Simulation summary

| formula | system | theory | length of the newly formed In–N bond in the product [Å] |
|---|---|---|---|
| β-Si3N4(0001) with respective NH2 and NH surface densities of 6.0 and 6.0 nm⁻² | reaction N-H* + InEt3 → N-InEt2* + C2H6 (first ligand exchange), lateral cell size 1.50 nm² | r2SCAN+rVV10 | 2.05 |